DFT results

monoclinic Be2Ge2As3P [C2] | r2SCAN+rVV10 | mean atomic volume 19 Å^3/atom
triclinic MnW7P16O56 [P-1] | HSE06 | mean atomic volume 13 Å^3/atom
NaBa7W8O32 [I-4] | B3LYP | mean atomic volume 17 Å^3/atom
orthorhombic barium digermanate (BaGe2O5) [Cmce] | HSE06 | mean atomic volume 12 Å^3/atom